{"formula": "amorphous TiO2 with 4.1 OH/nm²", "case": "reaction O-H* + Ti(NMe2)4 → O-Ti(NMe2)3* + HNMe2 (Ti(NMe2)4 = tetrakis(dimethylamido)titanium), supercell area 1.46 nm², p_gas = 10 Pa", "xc": "transition-state theory on r²SCAN+rVV10", "remark": "this method missed its lab check on sticking probabilities; an upper limit; no saddle was found; one patch of a glass that a learned potential made", "log10 of net reaction events per site per second at 150 °C, disregarding competing reactions": 4.2, "log10 of net reaction events per site per second at 250 °C, disregarding competing reactions": 4.2, "log10 of net reaction events per site per second at 350 °C, disregarding competing reactions": 4.1, "log10 of net reaction events per site per second at 450 °C, disregarding competing reactions": 4.1}
{"formula": "gaseous RuHCl3⁺", "case": "rearranged, cation of: trichlorohydridoruthenium", "xc": "ωB97M-V//ωB97X-D3(BJ)", "remark": "a ground state's spin is unsure", "lowest-energy spin multiplicity": 2}
{"formula": "nitrogen substituting for oxygen in amorphous indium zinc oxide with In:Zn = 1:2", "case": "at an O site originally bonded to Zn at 1.93 Å, Zn at 2.07 Å, Zn at 2.07 Å, Zn at 2.15 Å, Zn at 2.16 Å", "xc": "HSE06", "remark": "a learned potential made the glass; not checked against measurements, and a related check on crystals missed; one site in one model", "(1-/1+) level relative to the valence band maximum [eV]": 1.33}
{"formula": "a shorted capacitor of wurtzite ZnO (0001) between O-ended RuO2(101) electrodes", "case": "8 cation planes thick, rutile RuO2 strained to fit the film, abrupt single-domain model, at the interface that the polarization points away from", "xc": "r²SCAN+rVV10", "remark": "not checked against measurements", "number of contacts per unit area between film Zn and electrode Ru atoms [per nm²]": 8.3, "smallest interatomic separation between film-side Zn and electrode-side Ru [Å]": 3.07, "average Zn(film)–Ru(electrode) bond length [Å]": 3.12}
{"formula": "cubic In2O3", "case": "interstitial Au", "xc": "HSE06", "remark": "a lower state may be missing; a further charge may be stable; this method missed its lab check", "lower end of the stable charge-state range [e]": 0.00}
{"formula": "gaseous LuBr2⁺", "case": "singlet, cation of: lutetium dibromide", "xc": "ωB97X-D3(BJ)", "ZPE [eV]": 0.039}
{"formula": "Al(N(CH3)2)2Cp adsorbed on Al-terminated θ-CuAl2(001)", "xc": "detailed balance with unit sticking on RPBE//rev-vdW-DF2", "remark": "the same calculation in rev-vdW-DF2 missed its lab check on binding energies", "log10 of the rate constant for desorption in s⁻¹ at 200 °C": 10.8, "log10 of the rate constant for desorption in s⁻¹ at 300 °C": 12.5, "log10 of the rate constant for desorption in s⁻¹ at 400 °C": 13.6}
{"formula": "gas-phase dissociation HfF4(PH3)⁺ (in loosely held pieces) → HfF4 + PH3⁺", "xc": "ωB97M-V//ωB97X-D3(BJ)", "remark": "not checked against measurements", "ΔE_diss(0 K) [eV]": 0.44}
{"formula": "parallel bilayer of CdI2-type PbCl2 on InSe in AbbA CaB stacking", "case": "stacking notation starts at the bottom, capitals mark anions, common in-plane lattice imposed on the layers", "xc": "HSE06-D3(BJ) on r²SCAN+rVV10 geometries", "remark": "not checked against measurements; sensitive to the layer spacing, which this method didn't relax", "ΔE_stack (reference: AbbA BcA) [meV per unit cell]": -9.81}
{"formula": "Fe adatom on suspended graphene containing a divacancy (DV)", "xc": "RPBE on r²SCAN+rVV10 geometries", "remark": "the same calculation in r2SCAN+rVV10 missed its lab check", "binding strength at the deepest site, measured from the isolated atom (positive if bound) [eV]": 4.67, "lowest-energy-site energy with respect to an adatom on the pristine monolayer [eV]": -4.69}
{"formula": "amorphous multicomponent oxide with In, Ga and Zn cations in a mole ratio of 10:1:1", "case": "In atom (neighbours O at 2.10, 2.14, 2.14 and 2.21 Å; H at 1.80 Å; nearest metal In at 3.32 Å; 1.8 Å from the defect) at an O vacancy holding one H (charge -1; as H on metal; the missing O was bonded to 4 In; nearest metals In at 1.7 Å, In at 1.9 Å, In at 2.2 Å, In at 3.1 Å and In at 3.7 Å)", "xc": "LAK ΔSCF on r²SCAN geometries", "remark": "not checked against measurements; a learned potential made the glass; it may ionize in a larger cell; metals trap two of the electrons, and in HSE06 such forms are almost never as stable as charge +1; without the cell's charged background, about 0.2 eV higher per unit of positive charge", "In 3d core-level binding energy shift relative to the In average in the defect-free film [eV]": 0.15}
{"formula": "4H-SiC", "case": "C-on-Si antisite defect next to a missing Si atom, 4H polytype, charge -1, spin 3/2, on the hexagonal site of Si and the quasi-cubic site of Si, about Cs symmetry, nucleus: C with 3 Si at 1.82 to 1.84 Å, 3.41 Å from the atom with the most spin, mean of 2 alike", "xc": "PBEsol on HSE06 geometries", "¹³C Fermi contact term a [MHz]": 33.6, "¹³C anisotropic hyperfine parameter b (A∥ = a + 2b) [MHz]": 14.6, "spin-up minus spin-down electron count in the atom's Voronoi cell [electrons]": 0.517}